First-principles data

r2SCAN+rVV10 gives the reaction Zn-O-H* + Zr(NMe2)4 → Zn-O-Zr(NMe2)3* + HNMe2 (next cycle's ligand exchange; following O-H* + ZnMe2 → O-ZnMe* + CH4 and then O-ZnMe* + H2O → O-Zn(OH)* + CH4; the grafted Zn is bonded to one O and one OH of the surface) on α-cristobalite SiO₂(101) slab with 4.9 single Si–OH groups per square nanometer of surface (1.63 nm² cell) (remark: this method missed its lab check on barriers; a barrierless path may exist) an activation barrier (from the adsorbed state) of 0.31 eV, a transition-state energy (relative to the separated reactants) of -1.68 eV, a reverse barrier (from the adsorbed products) of 1.21 eV and an overall barrier (largest rise from any state to a later one, desorption included) of 1.32 eV.